We ran PET-MAD-S 1.6 (machine-learned potential) on cubic BaSrGa in No. 216 and found that its shear modulus (Hill average) is 8.67 GPa, its Young's modulus (Hill average) is 22.01 GPa, its elastic constant C11 is 40.15 GPa, its elastic constant C12 is 3.80 GPa, its elastic constant C44 is 5.01 GPa and its Poisson's ratio (Hill average) is 0.270. When orthorhombic Zr$_{2}$HfN$_{3}$ in No. 71 is calculated with PBEsol, the formation energy is -1.92 eV per atom. When monoclinic Ag$_{3}$Tl$_{2}$BiO$_{6}$ in No. 12 ((100)-plane biaxial strain: +1.6%, cell clamped out of plane) is calculated with PET-OMAD-S (machine-learned potential) (remark: without LO-TO splitting), the highest zone-center phonon is 501 cm⁻¹. We ran OFR2 on TiNb3 in Fm-3m and found that its density of states within about 0.2 eV of the Fermi level is 1.757 states/eV per atom and its mean Fermi velocity is 4.083 10⁵ m/s. When cubic Mo$_{6}$AlGe in No. 200 is calculated with HISS (remark: without LO-TO splitting), the highest zone-center phonon is 369 cm⁻¹. We ran WC on ScMo5 in C2/m (-0.75% biaxial strain in the (001) plane) and found that its volume is 15.9 Å³ per atom. When tetragonal ordered Cs$_{0.25}$Rb$_{0.75}$MgBi in No. 107 is calculated with LDA (remark: doubtful: it includes the strain energy of another functional's geometry), the energy of mixing from CsMgBi and RbMgBi in the P4/nmm structure is 2.211 meV/atom. When HfPt3S8 in P-3m1 (-3% biaxial strain in the (0001) plane) is calculated with GLLB-SC, the calculated smallest direct gap is 1.668 eV. When hexagonal SrMgAl$_{4}$ in No. 191 is calculated with HSE06, the volume is 22.4 Å³ per atom. We ran MACE-MPA-0 (machine-learned potential) on trigonal Sn$_{3}$Ge$_{8}$Pb in No. 156 and found that its bulk modulus is 54 GPa. When tetragonal Hf$_{3}$TaC$_{2}$N$_{2}$ in No. 123 (fixed Hf$_{3}$ZrC$_{2}$N$_{2}$ cell) is calculated with LDA, the density of states within about 0.2 eV of the Fermi level is 0.294 states/eV per atom. When rhombohedral Mg$_{2}$RuGa$_{3}$ in No. 166 is calculated with MS-PBEl, the volume is 16.5 Å³ per atom. When Cs2CaMgAs2 in P-4m2 is calculated with HISS, the lowest optical phonon at the zone centre (negative if imaginary) is 51.76 cm⁻¹. When monoclinic ordered K$_{0.5}$Rb$_{0.5}$AlS$_{2}$ in No. 6 is calculated with PBEsol, the calculated smallest direct gap is 3.338 eV. When orthorhombic Sc$_{2}$Ru$_{3}$Al in No. 65 is calculated with HSE12s, the volume is 15.1 Å³ per atom. We ran MACE-MPA-0 (machine-learned potential) on cubic MnGa in No. 198 (pressure: 5 GPa) and found that its volume is 13.8 Å³ per atom. When monoclinic MgAl$_{2}$SeS$_{3}$ in No. 8 is calculated with r2SCAN, the volume is 22.7 Å³ per atom. When tetragonal Hg$_{2}$BC$_{2}$ in No. 139 is calculated with PBEsol, the volume is 13.5 Å³ per atom. We ran HSE06 on orthorhombic CrCu$_{3}$Te$_{2}$Se$_{2}$ in No. 35 and found that its formation energy is -0.24 eV per atom. When monoclinic NbAg$_{3}$Au in No. 8 is calculated with optB88-vdW (remark: doubtful: it includes the strain energy of another functional's geometry), the formation energy is 0.19 eV per atom. When trigonal Mg$_{2}$Y$_{2}$LuIn in No. 164 is calculated with r2SCAN, the lattice constant a is 5.299 Å, the lattice constant c is 6.494 Å, the density is 5.428 g/cm³, the mean distance to the nearest neighbour is 3.168 Å, the shortest distance from Mg to its first shell of neighbours is 3.135 Å and the longest distance from Mg to its first shell of neighbours is 3.789 Å. When tetragonal ordered Cs$_{0.5}$K$_{0.5}$MgSb$_{0.75}$As$_{0.25}$ in No. 107 is calculated with ωB97X, the volume is 33.9 Å³ per atom. We ran PBEsol on cuprite (red copper oxide) (uniaxial [110] strain of -1.5%) and found that its lowest optical phonon at the zone centre (negative if imaginary) is 65.83 cm⁻¹. We ran LDA on orthorhombic ordered In$_{0.75}$Al$_{0.25}$P$_{0.25}$As$_{0.75}$ in No. 25 (remark: without LO-TO splitting) and found that its highest zone-center phonon is 382 cm⁻¹. We ran BLYP on hexagonal W$_{4}$Ni$_{3}$ in No. 191 (remark: doubtful: it includes the strain energy of another functional's geometry) and found that its formation energy is 0.12 eV per atom. When trigonal TeAsF in No. 156 is calculated with LDA, the lowest optical phonon at the zone centre (negative if imaginary) is 73.31 cm⁻¹. We ran PBEsol+D3(BJ) on NaRbBi2Se4 in C2 (remark: doubtful) and found that its hole mass (harmonic mean over directions) is 1.289 m_e. When cubic HfZrMoCu in No. 216 is calculated with PET-OMat-S (machine-learned potential), the lowest optical phonon at the zone centre (negative if imaginary) is 147.9 cm⁻¹. When rhombohedral ordered In$_{0.75}$Ga$_{0.25}$P$_{0.5}$Sb$_{0.5}$ in No. 160 is calculated with r2SCAN, the volume is 28.7 Å³ per atom. When Hf2NbSi in P4/mmm is calculated with PBEsol (remark: without LO-TO splitting), the highest zone-center phonon is 270 cm⁻¹. When IrRhCdIn in F-43m is calculated with HSE06, the calculated band gap is 0.00 eV. We ran LDA on LaAlO3 in Imma (remark: doubtful: it includes the strain energy of another functional's geometry) and found that its formation energy is -3.78 eV per atom. When LaAlO3 (perovskite, R-3c) is measured, the formation enthalpy is -1801.6 kJ/mol (298 K).